Calculated properties

[PET-MAD-S 1.6 (machine-learned potential)] WMo3 (P2/m): enthalpy of formation = 0.00 eV per atom
[PBE] Sn4GeSiO8 (P3m1): enthalpy of formation = -1.37 eV per atom
[r2SCAN] HfVW2Si4 (Pmm2): enthalpy of formation = -0.13 eV per atom
[TPSS] Zr3GeO8 (I-42m) (remark: doubtful: it includes the strain energy of another functional's geometry): enthalpy of formation = -3.08 eV per atom
[SCAN] TiVO4 (Pmn21) (remark: doubtful: it includes the strain energy of another functional's geometry): enthalpy of formation = -3.03 eV per atom
[optB88-vdW] V6FeNi (Pm-3): enthalpy of formation = -0.19 eV per atom
[LDA] Au3In (Fm-3m) (remark: doubtful: it includes the strain energy of another functional's geometry): enthalpy of formation = -0.10 eV per atom
[SCAN] Si3C2Ge (P3m1) (remark: doubtful: it includes the strain energy of another functional's geometry): enthalpy of formation = 0.20 eV per atom
[MACE-MPA-0 (machine-learned potential)] GeSb2Te4 (I-4m2): enthalpy of formation = -0.05 eV per atom; vs observed: GeSb2Te4 (phase not stated): formation enthalpy -92 kJ/mol
[rev-vdW-DF2] WMoSe6 (Amm2): enthalpy of formation = 0.00 eV per atom
[PBE] W2NbCN2 (Cm), ordering with Cm symmetry, 44% of pairs unlike: enthalpy of formation = -0.40 eV per atom
[PBEsol] TiNbS4 (P21/c): enthalpy of formation = -1.10 eV per atom
[PBE] HfC (P6_3/mmc): enthalpy of formation = -0.72 eV per atom; vs observed: HfC (cubic, Fm-3m): formation enthalpy -225.9 kJ/mol, or -1.171 eV/atom (298 K)
[PET-OMAD-S+D3(BJ) (machine-learned potential)] ZrPtS4 (C2/m): enthalpy of formation = -1.03 eV per atom
[PET-OMat-S+D3(BJ) (machine-learned potential)] ZrTi3N4Cl4 (Cmm2): enthalpy of formation = -1.77 eV per atom
[optB88-vdW] BaCu2As2 (I4/mmm): enthalpy of formation = -0.55 eV per atom
[PBEsol] Th2InH4 (I4/mcm): enthalpy of formation = -0.55 eV per atom
[MACE-MPA-0 (machine-learned potential)] Rb3NbO8 (I-42m): enthalpy of formation = -1.54 eV per atom
[LDA] CdZnO2 (P3m1) (remark: doubtful: it includes the strain energy of another functional's geometry): enthalpy of formation = -1.38 eV per atom
[r2SCAN] CaC2-type BaC2: enthalpy of formation = -0.14 eV per atom; vs observed: formation enthalpy -17.7 kcal/mol (298 K)
[PBEsol] WV3O8 (C2/m): enthalpy of formation = -2.34 eV per atom
[PBE] ZnHfO3 (R3c): enthalpy of formation = -2.68 eV per atom
[SCAN] CuAu-ordered GaAlN2 (remark: doubtful: it includes the strain energy of another functional's geometry): enthalpy of formation = -1.16 eV per atom
[PBEsol] K2Sb2ZrS6 (P-3): enthalpy of formation = -1.00 eV per atom